Calculated properties

Q: What does SevenNet-l3i5 (machine-learned potential) give for GaInPt2Si2 in P-4m2 (1/1 superlattice)?
A: The shear modulus (Hill average) is 11.10 GPa, the Young's modulus (Hill average) is 32.10 GPa, the highest zone-centre vibration of the computed cell is 272.1 cm⁻¹, the Poisson's ratio (Hill average) is 0.446, the longitudinal speed of sound in a polycrystal is 3.452 km/s and the transverse speed of sound in a polycrystal is 1.077 km/s.

Task: estimate the HSE06 result for Ti6CN2 in P-31m.
Answer: density of states within about 0.4 eV of the Fermi level 0.466 states/eV per atom, spin polarisation near the Fermi level 3.40 % and largest spin moment on one atom 0.167 μB

Task: estimate the r²SCAN result for PdNiNb in Pmmn (2/2 superlattice).
Answer: mean distance from Ni to its 12 nearest neighbours 2.701 Å

Task: estimate the SevenNet-0 (machine-learned potential) result for Sc6SiGeS4 in Pmmm (1/1 superlattice).
Answer: volume 18.9 Å³ per atom

Q: What does r²SCAN give for GdKSeS in P2/m?
A: The magnetic moment is 1.75 μB per atom.

Task: estimate the PET-OMat-S (machine-learned potential) result for Sc2NAs in R-3m.
Answer: volume 15.5 Å³ per atom

Q: What does r²SCAN give for NiRh4 in I4/mmm?
A: The formation energy is 0.03 eV per atom.

Q: What does LDA give for Ru3WTi4 in P4/mmm?
A: The calculated band gap is 0.00 eV.

Q: What does PBEsol give for Sc2LiNaS4 in P3m1 (1/1 superlattice)?
A: The volume is 18.8 Å³ per atom.

Task: estimate the PBEsol result for Nb4ScZrHf2 in Cmm2 (1/1 superlattice).
Answer: formation energy 0.10 eV per atom

Q: What does r2SCAN+D4 give for Cs2AuCuTe2 in C2/m?
A: The volume is 42.8 Å³ per atom.

Q: What does BEEF-vdW give for Co2PtPdCuSi in Pmm2 (1 + 1 superlattice)?
A: The magnetic moment is 0.45 μB per atom.

Task: estimate the r²SCAN result for Zn2Sn2Ge2P2BiAs in P1 (1/1 superlattice).
Answer: density 6.097 g/cm³, mean distance to the nearest neighbour 2.485 Å, lattice constant a 4.072 Å, lattice constant b 6.378 Å, lattice constant c 9.376 Å and mean distance from As to its 4 nearest neighbours 2.609 Å

Q: What does HSE06 give for In4TeS in C2/m (2/2 superlattice) (remark: doubtful: it includes the strain energy of another functional's geometry)?
A: The formation energy is -0.24 eV per atom.

Q: What does rMS-RPBEl give for TiZrK2O6 in P2/m (2/2 superlattice) (remark: doubtful: it includes the strain energy of another functional's geometry)?
A: The formation energy is -2.24 eV per atom.

Q: What does OFR2 give for SnTi2C MAX phase (remark: doubtful: it includes the strain energy of another functional's geometry)?
A: The formation energy is -0.83 eV per atom.